formula & symmetry & system & method & remark & result \\
\hline
MoSi2O6 & C2/c & point defect Cu_i^{×}, simulation box of 36 atoms & DFT-PBEsol & doubtful & net spin moment of the cell 0.931 μB \\
ZrPt2S2Se4 & Cm & sheet, 1 layer & PET-MAD-S 1.6+D3(BJ) (machine-learned potential) & - & cleavage energy 0.4 J/m² \\
Rb2LaNb2O7Cl & P4/mmm & N substituting for O (6-fold site), 14.3% N & B3LYP & doubtful: differences from other cells or methods may come from unequal k-meshes, smearings or other settings & largest spin moment on one atom 0.821 μB \\
CaNi4Sb2 & P42/mnm & - & DFT-r2SCAN & - & density of states within about 0.4 eV of the Fermi level 0.858 states/eV per atom \\
Hg2ZnCd7S4Se6 & Cm & - & PET-OMAD-S (machine-learned potential) & - & volume 26 Å³ per atom \\
Hf4IrPd & P4/mcc & - & DFT (LDA) & - & density of states within about 0.4 eV of the Fermi level 1.115 states/eV per atom \\
TaWAu & - & (100) film, about 8 Å thick, with Pt for the outermost Au & DFT-r2SCAN & - & work function 4.3 eV \\
Ca2PtPd3Ga4 & C222 & point defect Si_Ga (site 2 of 3), 1-in-12 replacement & DFT-r2SCAN & doubtful: it includes the strain energy of another functional's geometry & substitution energy 0.1 eV \\